Simulation summary

With HSE06 hybrid DFT, we obtain for La on Hf's site next to Ta on Hf's site in HfO2 in Pca21 (charge -1, spin 1/2, about C1 symmetry, nucleus: Ta with 7 O at 1.94 to 2.26 Å, part of the defect and with the most spin) (remark: transition-metal guests' couplings missed their lab check; much of the isotropic part may be the PAW potential's error; the PAW potential made test molecules' isotropic parts too large; the electron may be partly the host's own; the orbital term is left out, and may be large; the isotropic part lacks core polarization; in a test radical the isotropic part was over 25% off the all-electron value) a ¹⁸¹Ta hyperfine matrix eigenvalue with the smallest absolute value of -285 MHz, an intermediate-magnitude principal value of the ¹⁸¹Ta hyperfine coupling tensor of -462 MHz and a largest-magnitude principal value of A(¹⁸¹Ta) of -557 MHz.
With HSE06 hybrid DFT, we obtain for a substitutional Ta impurity at the Ga site (Ta_Ga) in GaAs (charge +1, spin 1/2, about D2d symmetry, nucleus: Ta with 4 As at 2.50 Å, part of the defect and with the most spin) (remark: transition-metal guests' couplings missed their lab check; much of the isotropic part may be the PAW potential's error; the PAW potential made test molecules' isotropic parts too large; the orbital term is left out, and may be large; the isotropic part lacks core polarization; in a test radical the isotropic part was over 25% off the all-electron value) a ¹⁸¹Ta hyperfine matrix eigenvalue with the smallest absolute value of -80.7 MHz, an intermediate-magnitude principal value of the ¹⁸¹Ta hyperfine coupling tensor of -80.7 MHz and a largest-magnitude principal value of A(¹⁸¹Ta) of -234 MHz.
Calculations on a complex of a native O interstitial and a substitutional Ta impurity at the Hf site (O_i–Ta_Hf) in HfZrO4 in No. 7 (polar orthorhombic phase, Hf and Zr in alternate (001) planes, charge -2, spin 1/2, about C1 symmetry, nucleus: Ta with 8 O at 2.00 to 2.65 Å, part of the defect and with the most spin) with HSE06 hybrid DFT (remark: transition-metal guests' couplings missed their lab check; much of the isotropic part may be the PAW potential's error; the PAW potential made test molecules' isotropic parts too large; the orbital term is left out, and may be large; the isotropic part lacks core polarization; in a test radical the isotropic part was over 25% off the all-electron value) yield a ¹⁸¹Ta hyperfine matrix eigenvalue with the smallest absolute value of -278 MHz, an intermediate-magnitude principal value of the ¹⁸¹Ta hyperfine coupling tensor of -404 MHz and a largest-magnitude principal value of A(¹⁸¹Ta) of -496 MHz.